{"formula": "SiMe2(NMe2)2 adsorbed on bare θ-TaN(0001), ending in Ta", "case": "coverage 1.12 per nm², intact", "xc": "r²SCAN+rVV10", "remark": "the surface is metastable, as it has a lower form; at best metastable, as a reacted form is lower in r2SCAN+rVV10", "largest adsorption-induced change in C-H bond length [Å]": 0.039}